DFT results

When Ba1 F1 O5 Se1 V1 (Pbca) is calculated with HSE06, the calculated band gap is 4.57 eV.